Calculated properties

Within LDA, the polar Pca2₁ phase of HfO<sub>2</sub> doped with N on 6.25% of anion sites and compensated by vacancies on 3.12% of O sites (zero stress, Hf<sub>32</sub>O<sub>58</sub>N<sub>4</sub> supercell, homogeneous switching via Pbcm with O atoms crossing the cation planes) (remark: the same calculation in r2SCAN+rVV10 missed its lab check; real films switch at far lower fields) is found to have a forward-switching intrinsic E<sub>c</sub>, from the steepest gradient of the energy–polarization path of 24.0 MV/cm and an E<sub>c</sub>,int from the path's maximum slope, backward direction of 20.9 MV/cm. polar orthorhombic (Pca21) Hf0.5Zr0.5O2 with Ga on 6.25% of the cation sites and compensating vacancies on 1.56% of the O sites ((001) film at -1% biaxial strain, one quasi-random Hf15Zr15Ga2O63 cell, uniform polarization reversal through the tetragonal structure) was studied in r2SCAN (remark: the same calculation in r2SCAN+rVV10 missed its lab check; real films switch at far lower fields), where its forward-switching intrinsic E<sub>c</sub>, from the steepest gradient of the energy–polarization path equals 11.2 MV/cm and its E<sub>c</sub>,int from the path's maximum slope, backward direction equals 6.4 MV/cm. Within PBEsol, wurtzite AlN co-doped with Mg (12.5% of cation sites) and Zr (12.5% of cation sites) (zero external stress, single Al<sub>36</sub>Mg<sub>6</sub>Zr<sub>6</sub>N<sub>48</sub> SQS cell, concerted ferroelectric switching via layered hexagonal geometry) (remark: the same calculation in r2SCAN+rVV10 missed its lab check; real films switch at far lower fields) is found to have a forward-switching intrinsic E<sub>c</sub>, from the steepest gradient of the energy–polarization path of 13.9 MV/cm and an E<sub>c</sub>,int from the path's maximum slope, backward direction of 14.1 MV/cm. wurtzite-type Al<sub>0.75</sub>Sc<sub>0.25</sub>N with lanthanum substituted on 4.17% of the cation sites (zero external stress, single Al<sub>34</sub>Sc<sub>12</sub>La<sub>2</sub>N<sub>48</sub> SQS cell, concerted ferroelectric switching via layered hexagonal geometry) was studied in PBEsol (remark: the same calculation in r2SCAN+rVV10 missed its lab check; real films switch at far lower fields), where its forward-switching intrinsic E<sub>c</sub>, from the steepest gradient of the energy–polarization path equals 16.5 MV/cm and its E<sub>c</sub>,int from the path's maximum slope, backward direction equals 15.8 MV/cm.